First-principles data

the reaction Rh(CH2CHCHCH2)(Cp)* → Rh(Cp)* + CH2CHCHCH2* on Rh(211) / harmonic transition-state theory on RPBE//rev-vdW-DF2 (remark: an adsorbate's ring lies on the surface, and has nearly left its metal; DFT didn't follow the whole path) / log10 of the reverse reaction rate per site in s⁻¹ at unit coverages and 300 °C -2.0
reaction H2O2* → 2 OH* on Mo(110) precovered with 1.1 PhMe per nm², periodic surface cell of 1.75 square nanometres / harmonic transition-state theory on rev-vdW-DF2 (remark: this method missed its lab check on clean surfaces' barriers; a lower path, on which other bonds change too, may exist; no saddle, as the path falls straight to the products; may be too fast, as any rise to the separated fragments isn't counted; a reactant or product has no intact minimum) / log10 of the reverse reaction rate per site in s⁻¹ at unit coverages and 300 °C -30.6
reaction H2O* + O* → 2 OH* on Al/Rh-terminated RhAl(110) precovered with 6.9 Al(CH3) per nm², periodic surface cell of 1.01 square nanometres / harmonic transition-state theory on RPBE//rev-vdW-DF2 (remark: the surface itself rearranges; the layer rearranges into a higher form than its reference, and a lower one may exist; an adsorbed state may be short-lived) / log10 of the reverse reaction rate per site in s⁻¹ at unit coverages and 300 °C -0.1
decomposition of SiH2Cl2* to SiH2Cl* + Cl* over Ni/Si-terminated NiSi(111) in the presence of coadsorbed CO (8.6 nm⁻²), periodic surface cell of 1.16 square nanometres / harmonic transition-state theory on r²SCAN+rVV10//rev-vdW-DF2 (remark: the same calculation in rev-vdW-DF2 missed its lab check on clean surfaces' barriers; the surface itself rearranges; the layer rearranges into a higher form than its reference, and a lower one may exist; the barrier may be too high, as the path starts above the reactants' lowest state) / log10 of the reverse reaction rate per site in s⁻¹ at unit coverages and 300 °C -15.4